| compound | space group | system | method | result | expt. |
|---|---|---|---|---|---|
| ordered In₀.₆Al₀.₄P | No. 160 | - | DFT-r2SCAN | photon energy at which the absorption coefficient reaches 10 μm⁻¹ 2.853 eV; 589 nm reflectivity 29.60 %; optical constant n at 589 nm 3.381; k at 589 nm 0.125; optical constant n at 193 nm 1.527; k at 193 nm 2.746 | - |
| Fr₂NiH₄ | No. 139 | under 3 GPa pressure | DFT-r2SCAN | photon energy at which the absorption coefficient reaches 10 μm⁻¹ 2.936 eV; 589 nm reflectivity 12.56 %; optical constant n at 589 nm 2.068; k at 589 nm 0.220; optical constant n at 193 nm 1.929; k at 193 nm 0.434 | - |
| Hg2BiSbO6 | R-3 | - | DFT-r2SCAN | photon energy at which the absorption coefficient reaches 10 μm⁻¹ 2.351 eV; 589 nm reflectivity 23.70 %; optical constant n at 589 nm 2.897; optical constant n at 193 nm 2.127; k at 193 nm 1.129 | - |
| CaAg₂S₂ | No. 164 | under 10 GPa pressure | GW (G₀W₀@HSE06) | photon energy at which the absorption coefficient reaches 10 μm⁻¹ 3.934 eV; 589 nm reflectivity 20.62 %; optical constant n at 589 nm 2.664; k at 589 nm 0.001; optical constant n at 193 nm 2.658; k at 193 nm 1.666 | - |
| Ga₂AlB₂N₅ | No. 44 | +3.6% shear, axes [010] and [001] | DFT-PBEsol | photon energy at which the absorption coefficient reaches 10 μm⁻¹ 4.419 eV; 589 nm reflectivity 17.15 %; optical constant n at 589 nm 2.414; k at 589 nm 0.000; optical constant n at 193 nm 3.034; k at 193 nm 0.821 | - |
| SnSe | No. 139 | in the unit cell of PbSe | r²SCAN+rVV10 | photon energy at which the absorption coefficient reaches 10 μm⁻¹ 1.194 eV; 589 nm reflectivity 52.53 %; optical constant n at 589 nm 4.413; k at 589 nm 2.808; optical constant n at 193 nm 1.279; k at 193 nm 1.254 | unstrained SnSe (Pnma): refractive index 3.8 (at 589 nm) |
| PbZrO₃ | No. 167 | +1.5% shear, axes [11̄00] and [0001] | DFT-PBEsol | photon energy at which the absorption coefficient reaches 10 μm⁻¹ 3.251 eV; 589 nm reflectivity 22.82 %; optical constant n at 589 nm 2.829; k at 589 nm 0.000; optical constant n at 193 nm 2.417; k at 193 nm 2.306 | unstrained PbZrO3 (Pbam): refractive index 2.18 (at 589 nm, middle principal value) |
| AlHf₂NbO₈ | No. 119 | (001) biaxial strain, ε = -2.4% | SCAN | photon energy at which the absorption coefficient reaches 10 μm⁻¹ 4.422 eV; 589 nm reflectivity 13.73 %; optical constant n at 589 nm 2.178; k at 589 nm 0.000; optical constant n at 193 nm 2.638; k at 193 nm 0.730 | - |
| Li₂SrGeSe₄ | No. 121 | under 0.5 GPa pressure | DFT-PBEsol | photon energy at which the absorption coefficient reaches 10 μm⁻¹ 2.729 eV; 589 nm reflectivity 25.12 %; optical constant n at 589 nm 3.010; k at 589 nm 0.025; optical constant n at 193 nm 1.995; k at 193 nm 2.054 | - |
| ordered Ga₀.₅Al₀.₅P₀.₆₂₅As₀.₃₇₅ | No. 25 | - | M11-L | photon energy at which the absorption coefficient reaches 10 μm⁻¹ 2.911 eV; 589 nm reflectivity 29.22 %; optical constant n at 589 nm 3.352; k at 589 nm 0.049; optical constant n at 193 nm 1.661; k at 193 nm 2.784 | - |
| orthorhombic SiS2 | Ibam | -4.5% biaxial strain in the (010) plane, other dimensions held | r²SCAN+D3(BJ) | photon energy at which the absorption coefficient reaches 10 μm⁻¹ 4.306 eV; 589 nm reflectivity 15.70 %; optical constant n at 589 nm 2.313; k at 589 nm 0.000; optical constant n at 193 nm 3.269; k at 193 nm 1.450 | - |
| FrRbK₂Cl₄ | No. 10 | - | DD-RSH-CAM | photon energy at which the absorption coefficient reaches 10 μm⁻¹ 8.899 eV; 589 nm reflectivity 3.856 %; optical constant n at 589 nm 1.489; k at 589 nm 0.000; optical constant n at 193 nm 1.595; k at 193 nm 0.000 | - |
| PbBPO₅ | No. 152 | (101̄0) biaxial strain, ε∥ = +2.4%, ε⊥ = 0 | DFT-HSE06 | photon energy at which the absorption coefficient reaches 10 μm⁻¹ 6.309 eV; 589 nm reflectivity 8.152 %; optical constant n at 589 nm 1.799; k at 589 nm 0.000; optical constant n at 193 nm 2.363; k at 193 nm 0.203 | - |
| Al3GaO4 | C2 | +2% biaxial strain in the (001) plane | DFT-HSE06 | photon energy at which the absorption coefficient reaches 10 μm⁻¹ 3.787 eV; 589 nm reflectivity 11.07 %; optical constant n at 589 nm 1.998; k at 589 nm 0.000; optical constant n at 193 nm 1.791; k at 193 nm 0.644 | - |
| Ga₂GeS₅ | No. 63 | - | DFT-HSE06 | photon energy at which the absorption coefficient reaches 10 μm⁻¹ 2.798 eV; 589 nm reflectivity 22.02 %; optical constant n at 589 nm 2.768; k at 589 nm 0.007; optical constant n at 193 nm 1.952; k at 193 nm 1.548 | - |
| CuGa4AlTe8 | P-42m | -3% uniaxial strain along [001] | DFT-HSE06 | photon energy at which the absorption coefficient reaches 10 μm⁻¹ 2.305 eV; 589 nm reflectivity 28.81 %; optical constant n at 589 nm 3.274; k at 589 nm 0.355; optical constant n at 193 nm 1.861; k at 193 nm 2.350 | - |